DFT results

Zr2PdSb3 (P-4m2, No. 115) by r2SCAN => states at the Fermi level 0.45 per eV per atom